[r2SCAN+rVV10] freestanding (10-10)-oriented α-Al2O3 (corundum structure, R-3c) film 12 cation layers thick, indices referred to a 4.8 × 4.8 × 13.0 Å cell, 2 × (2 N substituting for 3 O) per 62 Å² surface cell on each side (remark: not checked against measurements): layer-averaged bond length for cation layer 1 (layer 1 outermost, both faces averaged) = 1.779 angstrom, layer-averaged bond length for cation layer 2 (layer 1 outermost, both faces averaged) = 1.854 angstrom, layer-averaged bond length for cation layer 3 (layer 1 outermost, both faces averaged) = 1.906 angstrom, layer-averaged bond length for cation layer 4 (layer 1 outermost, both faces averaged) = 1.890 angstrom, layer-averaged bond length for cation layer 5 (layer 1 outermost, both faces averaged) = 1.901 angstrom, layer-averaged bond length for cation layer 6 (layer 1 outermost, both faces averaged) = 1.899 angstrom
[r2SCAN+rVV10] unsupported (110) slab of rutile SnO2 (space group P42/mnm) containing 4 cation layers, 2×1 surface supercell (43 Å²), each surface carrying 2 additional O as peroxo species (remark: not checked against measurements): layer-averaged bond length for cation layer 1 (layer 1 outermost, both faces averaged) = 2.097 angstrom, layer-averaged bond length for cation layer 2 (layer 1 outermost, both faces averaged) = 2.065 angstrom
[r2SCAN+rVV10] Pbcn GeO2 (110) slab model (α-PbO2 prototype, 4 cation layers, no substrate), reference cell for hkl: 4.3 × 5.3 × 4.8 Å, adsorbate loading per face: 2 HF per 33 Å² (remark: not checked against measurements): layer-averaged bond length for cation layer 1 (layer 1 outermost, both faces averaged) = 1.878 angstrom, layer-averaged bond length for cation layer 2 (layer 1 outermost, both faces averaged) = 1.890 angstrom
[r2SCAN+rVV10] self-standing CeO2(100) film of 6 cationic layers derived from the bulk Fm-3m fluorite structure, bare slab subjected to a biaxial strain of +2% (remark: not checked against measurements): layer-averaged bond length for cation layer 1 (layer 1 outermost, both faces averaged) = 2.251 angstrom, layer-averaged bond length for cation layer 2 (layer 1 outermost, both faces averaged) = 2.355 angstrom, layer-averaged bond length for cation layer 3 (layer 1 outermost, both faces averaged) = 2.366 angstrom